At the PBE level, the (010) surface of TiAl in C2/m (4.4 Å film) shows an E_vac − E_F of 3.2 eV. At the rev-vdW-DF2 level, a nanosheet of hexagonal In2SbCl in P-6m2 (2 monolayers) shows an E_vac − E_F of 4.8 eV. At the PW91 level, a (1 0 0)-oriented tetragonal CaBe2Ge2 surface in P4/nmm (slab thickness = 6.0 Å) shows an E_vac − E_F of 4.2 eV. According to r2SCAN+rVV10, a (100)-cut slab of CoAl6 (slab thickness ca. 9 Å, Miller indices {310} referred to the underlying cubic lattice) has an E_vac − E_F of 4.2 eV. At the PBEsol level, a (110)-cut slab of LiAg (thickness ~11 Å, Zn replacing the outermost Li atoms) shows an E_vac − E_F of 4.4 eV. At the r2SCAN level, a (0001)-oriented trigonal MnCo2 surface in P-3m1 (slab thickness = 5.9 Å) (remark: doubtful) shows an E_vac − E_F of 4.8 eV. According to PBE, a (0 0 1)-oriented monoclinic CoNi3Si4 surface in P2_1/m (slab thickness = 7.7 Å) has an E_vac − E_F of 5.1 eV. According to PBE, a (1 1 0)-oriented tetragonal FeCoPtNi surface in P4mm (slab thickness = 5.5 Å) has an E_vac − E_F of 4.7 eV. At the LDA level, a nanosheet of orthorhombic NiGaS2Br2 in Pmm2 (2 monolayers) shows an E_vac − E_F of 6.0 eV. At the PBE level, a (0 0 1)-oriented eta-AuSn4 surface in Ccce (slab thickness = 13.3 Å) shows an E_vac − E_F of 4.2 eV. At the PBEsol level, a (0 0 1)-oriented body-centered cubic molybdenum surface (slab thickness = 7.8 Å) shows an E_vac − E_F of 4.1 eV. Experimentally, it has a work function of 4.53 eV (bcc, single crystal, (001) face). At the RPBE level, a (10-10)-cut slab of SnCu (thickness ~7 Å, Ta replacing the outermost Sn atoms) shows an E_vac − E_F of 4.5 eV.